Compound & Symmetry & Case & Method & Electron effective mass [m_e] \\
\hline
HfSi3C4 & #156 & 6 GPa & DFT-PBE & 0.44 \\